Calculated properties

Crystal	Space group	System	Theory	Remark	Result
CHCCHCC(ads) → CCCHCC(ads) + H(ads) on ScSi(010)	-	-	non-spin-polarized r2SCAN+rVV10//rev-vdW-DF2	the same calculation in rev-vdW-DF2 missed its lab check; these minima needn't be the lowest	forward activation energy from the local minimum immediately preceding the transition state 0.994 eV; reverse activation energy relative to the adjacent product-side local minimum 0.198 eV
Sn single atom + 2 V_S2 (adjacent columns) in free-standing 1H-WS<sub>2</sub> monolayer	-	adsorbed state, relaxed	r2SCAN+rVV10	-	shortest Sn–S interatomic distance 2.85 Å
monoclinic HfO2	P21/c	S on O's site next to interstitial Cu, charge 0, spin 1/2, on the O site with 3 Hf at a mean 2.08 Å, about C1 symmetry, nucleus: Hf with 7 O at 2.08 to 2.25 Å and 1 Cu at 2.84 Å, 2.84 Å from the atom with the most spin	DD-PBE0 on HSE06 geometries	this charge is never the stable one	net spin within the atom's Voronoi cell 0.084 electrons
Al3 In1 P4	No. 215	zinc replacing indium, alloy with ordered site occupancies	r2SCAN with HSE06 band edges	may be too deep; the host's gap may be too narrow; only probably shallow; this method missed its lab check	(−1/0) level relative to the valence band maximum 0.18 eV; (−1/0) level's depth below the conduction band minimum 2.22 eV
fourth transition state in the aqueous cleavage of the Zr-N bond of Zr(OH)3-NHZr(OH)3 (a cluster model of the oxidised surface of a nitride of Zr) by H2O2 (keeping its O-O bond)	-	3 further explicit waters, etchant at 1 mol/L, a path on which the metal first binds the new group; at this point: Zr-N breaks and H transfer	B3LYP-D4/C-PCM	-	Zr(central)–N(leaving) bond length 3.423 Å; imag. freq. (abs. value) 51 cm⁻¹
HfSiO4	I41/amd	B on Si's site next to F on O's site, charge -1, spin 1/2, about Cs symmetry, nucleus: Hf with 7 O at 2.09 to 2.32 Å and 1 F at 2.18 Å, 3.39 Å from the atom with the most spin	HSE06 hybrid DFT	this charge is never the stable one	net spin within the atom's Voronoi cell 0.022 electrons; N<sub>s</sub>↑ − N<sub>s</sub>↓ in the atom's PAW sphere 0.001 electrons; p-orbital spin population in the atom's PAW sphere 0.001 electrons; d-orbital spin population in the atom's PAW sphere 0.021 electrons
alpha-quartz SiO<sub>2</sub>	No. 154	zirconium–oxygen complex (Zr<sub>Si</sub>–O<sub>i</sub>), charge +1, spin 1/2, about C1 symmetry, nucleus: Si with 4 O at 1.60 to 1.63 Å, 4.16 Å from the atom with the most spin	PBEsol on HSE06 geometries	-	net spin within the atom's Voronoi cell 0.000 electrons
Nb1 Si2	No. 180	vacancy-mediated migration of tantalum, replacing niobium, with a niobium-site vacancy as its partner	RPBE on r2SCAN geometries	the same calculation in r2SCAN missed its lab check; an upper bound	Q at fixed vacancy concentration 4.75 eV